When the reaction Si3H8* → SiH3SiH2SiH2* + H* on Si-terminated C54-TiSi2(111) precovered with 3.9 (Cp) per nm² (supercell area of 1.82 nm²) is calculated with r2SCAN+rVV10//rev-vdW-DF2 (remark: the same calculation in rev-vdW-DF2 missed its lab check on clean surfaces' barriers; it may split as it lands; the layer has a lower arrangement that the search missed; the barrier may be too high, as the path starts above the reactants' lowest state; the barrier may be too low, as DFT didn't follow the whole path), the activation energy from the adsorbed reactant is 1.81 eV. We ran HSE on $\mathrm{Mo_{In}}$ in InAlP$_{2}$ (indium aluminum phosphide) (P$\bar{4}$m2, #115) and found that its q$_{max}$ (stable charge states) is 1 e and its q$_{min}$ (lowest stable charge state) is -1 e.